Calculations on monoclinic SrMo2O4(AsO4)2 in No. 14 with G0W0 with the Bethe-Salpeter equation (from r²SCAN) yield a calculated E_g^opt (G0W0+BSE) of 3.30 eV, a lowest direct excitonic transition energy from G₀W₀ and the Bethe–Salpeter equation of 3.37 eV and a calculated exciton binding energy included in the optical gap of 1.98 eV.